formula & space group & functional & lowest of the three principal plasma energies [eV] & second-highest principal plasma energy divided by the highest & solar-weighted absorptance of a planar surface [%] & light transmittance τ_v of a layer of thickness 10 nm under daylight illumination [%] & −Re(ε)/Im(ε) at a wavelength of 1064 nm & 1064 nm reflectivity [%] \\
\hline
TaY6O12 & R-3 & r²SCAN+rVV10 & 0.53 & 1 & 88 & 95 & 0.00 & 8 \\